First-principles data

With ωB97X-D3(BJ), we obtain for gaseous AcOtBu⁺ (doublet, cation of: tert-butyl acetate) a shortest C–H bond length of 1.098 angstrom, a largest carbon–hydrogen bond length of 1.103 angstrom, a shortest carbon–carbon bond length of 1.503 angstrom, a max. bond length d(C-C) of 1.517 angstrom, a shortest C–O bond length of 1.261 angstrom and a largest carbon–oxygen bond length of 1.565 angstrom.

With ωB97X-D3(BJ), we obtain for gaseous Hacnac⁺ (doublet, cation of: 4-methylamino-3-penten-2-one) a shortest C–H bond length of 1.093 angstrom, a largest carbon–hydrogen bond length of 1.102 angstrom, a shortest carbon–carbon bond length of 1.438 angstrom, a max. bond length d(C-C) of 1.499 angstrom, a shortest C–N bond length of 1.308 angstrom and a largest carbon–nitrogen bond length of 1.458 angstrom.

Calculations on gaseous MeCpH⁺ (doublet, cation of: 1-methylcyclopentadiene) with ωB97X-D3(BJ) yield a shortest C–H bond length of 1.092 angstrom, a largest carbon–hydrogen bond length of 1.106 angstrom, a shortest carbon–carbon bond length of 1.396 angstrom and a max. bond length d(C-C) of 1.502 angstrom.

With ωB97X-D3(BJ), we obtain for gaseous toluene⁺ (doublet, cation of: toluene) a shortest C–H bond length of 1.093 angstrom, a largest carbon–hydrogen bond length of 1.111 angstrom, a shortest carbon–carbon bond length of 1.369 angstrom and a max. bond length d(C-C) of 1.478 angstrom.

With ωB97X-D3(BJ), we obtain for gaseous α-terpinene (name: 1-isopropyl-4-methyl-1,3-cyclohexadiene) a shortest C–H bond length of 1.093 angstrom, a largest carbon–hydrogen bond length of 1.108 angstrom, a shortest carbon–carbon bond length of 1.344 angstrom and a max. bond length d(C-C) of 1.538 angstrom.

With ωB97X-D3(BJ), we obtain for gaseous nPrCHO (name: butanal) a shortest C–H bond length of 1.101 angstrom, a largest carbon–hydrogen bond length of 1.120 angstrom, a shortest carbon–carbon bond length of 1.509 angstrom, a max. bond length d(C-C) of 1.527 angstrom and a bond length r(C-O) of 1.207 angstrom.

Calculations on gaseous OiPr⁻ (singlet, anion of: isopropoxyl radical) with ωB97X-D3(BJ) yield a shortest C–H bond length of 1.095 angstrom, a largest carbon–hydrogen bond length of 1.135 angstrom, a bond length d_C–C of 1.555 angstrom and a bond length r(C-O) of 1.339 angstrom.

Calculations on gaseous CH2C≡CH (name: propargyl radical) with ωB97X-D3(BJ) yield a shortest C–H bond length of 1.065 angstrom, a largest carbon–hydrogen bond length of 1.083 angstrom, a shortest carbon–carbon bond length of 1.218 angstrom and a max. bond length d(C-C) of 1.373 angstrom.

With ωB97X-D3(BJ), we obtain for gaseous NtBu⁻ (doublet, anion of: tert-butylnitrene) a shortest C–H bond length of 1.103 angstrom, a largest carbon–hydrogen bond length of 1.112 angstrom, a shortest carbon–carbon bond length of 1.546 angstrom, a max. bond length d(C-C) of 1.562 angstrom and a bond length r(C-N) of 1.426 angstrom.

With ωB97X-D3(BJ), we obtain for gaseous NHEt⁻ (singlet, anion of: ethylaminyl radical) a shortest C–H bond length of 1.096 angstrom, a largest carbon–hydrogen bond length of 1.126 angstrom, a C–C interatomic distance of 1.533 angstrom, a bond length r(C-N) of 1.430 angstrom and a bond length r(N-H) of 1.022 angstrom.

With ωB97X-D3(BJ), we obtain for gaseous HiPr-fmd (name: N,N'-diisopropylformamidine) a shortest C–H bond length of 1.101 angstrom, a largest carbon–hydrogen bond length of 1.112 angstrom, a bond length d_C–C of 1.529 angstrom, a shortest C–N bond length of 1.269 angstrom, a largest carbon–nitrogen bond length of 1.460 angstrom and a bond length r(N-H) of 1.006 angstrom.

Calculations on gaseous dmap (name: 1-dimethylamino-2-propoxyl radical) with ωB97X-D3(BJ) yield a shortest C–H bond length of 1.100 angstrom, a largest carbon–hydrogen bond length of 1.113 angstrom, a shortest carbon–carbon bond length of 1.532 angstrom, a max. bond length d(C-C) of 1.607 angstrom, a bond length r(C-O) of 1.346 angstrom and a shortest C–N bond length of 1.423 angstrom.

With ωB97X-D3(BJ), we obtain for gaseous EtOH⁺ (doublet, cation of: ethanol) a shortest C–H bond length of 1.086 angstrom, a largest carbon–hydrogen bond length of 1.092 angstrom, a C–C interatomic distance of 1.736 angstrom, a bond length r(C-O) of 1.329 angstrom and a bond length r(O-H) of 0.977 angstrom.